Computed values

We ran r2SCAN+rVV10 on single Cd atom on suspended single-layer 1H-WS2 with one V_S in the top face (adatom binding site reached from the lower side) and found that its Bader charge of Cd is 0.09 e, its Hirshfeld moment of Cd is 0.00 μB, its net spin moment is 0 μB and its shortest Cd-S distance is 3.42 Å.
We ran r2SCAN+rVV10 on Cd (single atom) / free-standing pristine 1L 1T-ZrS2 (relaxed adsorption geometry) and found that its Bader charge of Cd is 0.35 e, its Hirshfeld moment of Cd is 0.00 μB, its net spin moment is 0 μB and its shortest Cd-S distance is 2.98 Å.
We ran DFT-r2SCAN on Cd replacing Mo at the coherent twin interface with (112) twin plane in Mo (Im-3m, #229) and found that its Bader charge of Cd (on the site nearest the fault plane) is -0.27 e, its distance from Cd to its nearest atom (on the site nearest the fault plane) is 2.8 Å, its Bader charge of Cd (far from the fault) is -0.24 e, its distance from Cd to its nearest atom (far from the fault) is 2.803 Å and its relaxation volume (far from the fault) is 3.1 Å³.
When cadmium replacing gallium at the intrinsic stacking fault on the (111) plane in gallium nitride GaN (F-43m, #216) (charge state -1) is calculated with DFT-r2SCAN, the Bader charge of Cd (on the site nearest the fault plane) is 1.00 e, the distance from Cd to its nearest atom (on the site nearest the fault plane) is 2.173 Å, the Bader charge of Cd (far from the fault) is 0.99 e and the distance from Cd to its nearest atom (far from the fault) is 2.172 Å.
When Cd on free-standing 1L h-BN with a single-ring hexavacancy (relaxed adsorption geometry) is calculated with r2SCAN+rVV10, the Bader charge of Cd is 0.75 e, the Hirshfeld moment of Cd is 0.36 μB, the net spin moment is 2 μB and the shortest Cd-N distance is 2.21 Å.
When an extra Cd atom in hydrogenated amorphous silicon carbonitride (SiCN:H) with 39% H (charge 0, mean over cells' lowest sites) is calculated with DFT-r2SCAN (remark: the glass is a bond-switching model), the Bader charge of Cd is 0.17 e and the net spin moment is 0 μB.